First-principles data

Compound	Space group	Theory	Result
Sr$_3$Pd$_4$As$_4$	Immm	r²SCAN	ħω_p 3.39 eV; v$_F$,rms 4.30 ×10⁵ m/s; figure of merit ρ$_{0λ}$ 19.6 ×10⁻¹⁶ Ω m²; smallest principal plasma frequency 2.79 eV; max. plasma freq. 4.00 eV; product of resistivity and electron mean free path along the most favourable axis 15.4 ×10⁻¹⁶ Ω m²
TaNi$_9$In$_2$	P4/mmm	r²SCAN	computed E$_g$ (with SOC) 0.00 eV